DFT results

## the transition state in the aqueous oxidation of the Si-H bond of SiH(OH)2-H by H2O2, 3 further explicit waters, etchant at 1 mol/L, one-step oxidation; at this point: Si-O forms, H-O forms, Si-H breaks and O-O breaks
B3LYP-D4/C-PCM results
Si-H distance (bond to the leaving group): 1.530 Å
magnitude of the imaginary frequency: 467 cm-1
Si-O distance (forming bond): 1.927 Å
angle between the forming bond and the bond to the leaving group: 63 degrees

## the third transition state in the aqueous cleavage of the Si-H bond of Si(CH3)3-H (a cluster model of hydrogen-rich SiC or SiCO) by OH⁻, 3 further explicit waters, etchant at 1 mol/L, associative path; at this point: H transfer
B3LYP-D4/C-PCM results
Si-H distance (bond to the leaving group): 3.379 Å
magnitude of the imaginary frequency: 836 cm-1

## transition state for the oxidative addition reaction RhCl(PF3) + SiHCl3 → RhH(SiCl3)Cl(PF3) in the gas phase, triplet pathway, step 2 of 2
ωB97X-D3(BJ) results
Si-H distance (bond that the reaction breaks): 3.46 Å
Si-H Mayer bond order (bond that the reaction breaks): 0.00
Rh-Si distance (bond that the reaction forms): 2.26 Å
Rh-Si Mayer bond order (bond that the reaction forms): 1.05
Rh-H distance (bond that the reaction forms): 1.67 Å
Rh-H Mayer bond order (bond that the reaction forms): 0.83

## the first transition state in the aqueous cleavage of the Si-H bond of SiH2(OH)-H by water, 3 further explicit waters, in pure water, associative path; at this point: Si-O forms and 2 H transfers
B3LYP-D4/C-PCM results
Si-H distance (bond to the leaving group): 1.491 Å
magnitude of the imaginary frequency: 327 cm-1
Si-O distance (forming bond): 1.866 Å
angle between the forming bond and the bond to the leaving group: 93 degrees

## the first transition state in the aqueous oxidation of the Si-H bond of SiF3-H by H2O2 with HCl, 3 further explicit waters, etchant at 1 mol/L, its parts already together, multistep oxidation; at this point: Si-O forms and H transfer
B3LYP-D4/C-PCM results
Si-H distance (bond to the leaving group): 1.458 Å
magnitude of the imaginary frequency: 205 cm-1
Si-O distance (forming bond): 2.014 Å
angle between the forming bond and the bond to the leaving group: 84 degrees

## bimolecular gas-phase insertion step SiHCl + SiH2I2 → SiH2ClSiHI2
ωB97X-D3(BJ) results
Si-H distance (reacting bond in the first reactant): 1.48 Å
Si-H Mayer bond order (reacting bond in the first reactant): 0.94
Hirshfeld charge on the Si in the first reactant: 0.24 e

## second transition state in the aqueous cleavage of the Si-H bond of Si-H at a corner of a ten-atom cage cut from silicon and capped with H, as on a (111) face (a cluster model of silicon) by NH2O⁻, 3 further explicit waters, etchant at 1 mol/L, associative path; at this point: Si-H breaks
B3LYP-D4/C-PCM results
Si-H distance (bond to the leaving group): 2.683 Å
magnitude of the imaginary frequency: 207 cm-1

## the gas-phase addition RuOF4 + SiH4 → RuH(SiH3O)F4
ωB97X-D3(BJ) results
remark: spin-contaminated; a species has a lower, rearranged form
Si-H distance (broken bond, in the product): 4.93 Å
Si-H Mayer bond order (broken bond, in the product): 0.00
Ru-H distance (new bond in the product): 1.54 Å
Ru-H Mayer bond order (new bond in the product): 0.92
Si-O distance (new bond in the product): 1.69 Å
Si-O Mayer bond order (new bond in the product): 0.99